Within SevenNet-0 (machine-learned potential), SnMg$_2$GeN$_4$ in Pc is found to have a volume per atom of 13.2 A^3/atom.
Within SCAN, a neutral selenium antisite on the magnesium site (SeMg) (site 2 of 4) in ordered MgSe$_{0.75}$Te$_{0.25}$ in Cm (32-atom host supercell, chemical potentials taken from the elemental phases) (remark: doubtful: it includes the strain energy of another functional's geometry) is found to have a defect formation energy of 3.93 eV.
The (11-20) surface of CuPt-ordered GaAlAs2 in R3m (8.0 Å film) was studied in HSE06@PBE, where its EA equals 3.86 eV.
Within DFT-r2SCAN, sulfur replacing nitrogen (SN) (site 2 of 6) in InScYN$_3$ in Cm (1 out of 12) is found to have a cell length a of 17.43 Å, a cell length b of 3.377 Å, a lattice parameter c of 5.863 Å, an average of the 6 shortest interatomic distances from the doping site of 2.537 Å and a volume change per atom of 4.275 %.